Simulation summary

Within binary-encounter-Bethe (BEB) theory on Hartree-Fock orbitals with an ωB97M-V threshold, gaseous Co(tmeda) (name: (tetramethylethylenediamine)cobalt) (remark: not checked against measurements; its ionization threshold is unsure; Hartree-Fock's electronic state may differ from DFT's; a ground state's spin is unsure) is found to have a total electron-impact ionization cross section at 50 eV of 23.2 Å², a total electron-impact ionization cross section at 70 eV of 24.6 Å², a total electron-impact ionization cross section at 100 eV of 24.1 Å², a total electron-impact ionization cross section at 200 eV of 19.6 Å², a total electron-impact ionization cross section at 500 eV of 12.0 Å² and a total electron-impact ionization cross section at 1000 eV of 7.41 Å².

gaseous GaMe(NMe2) (name: (dimethylamido)(methyl)gallium) was studied in binary-encounter-Bethe (BEB) theory on Hartree-Fock orbitals with an ωB97M-V threshold (remark: not checked against measurements), where its total electron-impact ionization cross section at 50 eV equals 13.2 Å², its total electron-impact ionization cross section at 70 eV equals 13.9 Å², its total electron-impact ionization cross section at 100 eV equals 13.6 Å², its total electron-impact ionization cross section at 200 eV equals 10.9 Å², its total electron-impact ionization cross section at 500 eV equals 6.56 Å² and its total electron-impact ionization cross section at 1000 eV equals 4.06 Å².